{"formula": "TiC₄", "sg": "R3̄m", "xc": "r²SCAN with the coupling to phonons", "Sommerfeld coefficient γ in r2SCAN [mJ/(mol K²)]": 2.73}
{"formula": "Ba₃MgTe₂S₃", "sg": "P2₁", "xc": "HSE06", "computed least direct gap [eV]": 1.69}
{"formula": "FePdSe", "sg": "P4/nmm", "xc": "r²SCAN", "computed band gap [eV]": 0.00}
{"formula": "MgPdF₆", "sg": "P3̄1c", "xc": "r²SCAN", "density [g/cm³]": 4.34, "energy above competing phases [meV/atom]": 9, "cohesive energy [eV/atom]": 3.72, "observed": "MgPdF6 (LiSbF6 type, R-3): density = 4.21 g/cm³ (X-ray)"}
{"formula": "CaRhIr(001) surface", "sg": "P4₁22", "xc": "r²SCAN", "work function [eV]": 3.73}
{"formula": "MgHg2CdSe4", "sg": "I-42m", "xc": "r²SCAN+rVV10, harmonic", "lowest phonon among the waves that double the cell (negative if imaginary) by r2SCAN [cm⁻¹]": 8, "highest phonon at Γ without the LO shift by r2SCAN [cm⁻¹]": 281, "lowest optical phonon at Γ (negative if imaginary) by r2SCAN [cm⁻¹]": 20, "mean phonon frequency by r2SCAN [cm⁻¹]": 130, "zero-point energy by r2SCAN [meV per atom]": 24.1, "ratio of the lowest phonon gap's upper edge to its lower (1 if there is no gap) by r2SCAN": 1.18}
{"formula": "NbVO5", "sg": "Pnma", "xc": "r²SCAN", "volume [Å³ per atom]": 16.5}
{"formula": "MgV₂O₃", "sg": "P3̄m1", "case": "temperature: 300", "xc": "r²SCAN+U", "remark": "without scattering by spins", "lattice thermal conductivity in its best direction at 300 K by the Boltzmann equation in r2SCAN+U [W/(m K)]": 35.12, "mean lattice thermal conductivity with one isotope of each element at 300 K by the Boltzmann equation in r2SCAN+U [W/(m K)]": 31.65, "lattice thermal conductivity along a at 300 K by the Boltzmann equation in r2SCAN+U [W/(m K)]": 35.12, "lattice thermal conductivity along b at 300 K by the Boltzmann equation in r2SCAN+U [W/(m K)]": 35.12, "lattice thermal conductivity along c at 300 K by the Boltzmann equation in r2SCAN+U [W/(m K)]": 22.40}
{"formula": "Mo2Co", "sg": "I4/mcm", "xc": "PBEsol", "shear modulus [GPa]": 118, "Young's modulus [GPa]": 311}
{"formula": "BaPtP₂O₇", "sg": "C2/c", "xc": "r²SCAN+rVV10", "shear modulus [GPa]": 21, "Young's modulus [GPa]": 53}
{"formula": "CaDy3Ni6P6O2", "sg": "P4mm", "xc": "r²SCAN", "volume [Å³ per atom]": 14.4}
{"formula": "FeCo2Be", "sg": "P4/mmm", "xc": "r²SCAN", "volume [Å³ per atom]": 10.2}
{"formula": "Mg₂Rh₃Sb(0001) surface", "sg": "R3̄m", "xc": "PBEsol", "surface energy [J/m²]": 1.43}
{"formula": "Li₃CaHf₁₂N₁₆", "sg": "Im3̄m", "xc": "r²SCAN", "shear modulus [GPa]": 187, "Young's modulus [GPa]": 449}
{"formula": "L12 MgAg3", "sg": "Pm-3m", "xc": "r²SCAN", "root-mean-square Fermi velocity [10⁵ m/s]": 13.67, "plasma frequency along a [eV]": 8.84, "plasma frequency along b [eV]": 8.84, "plasma frequency along c [eV]": 8.84}
{"formula": "Ba₂WO₄", "sg": "I4/mmm", "xc": "r²SCAN", "formation energy [eV per atom]": -2.66}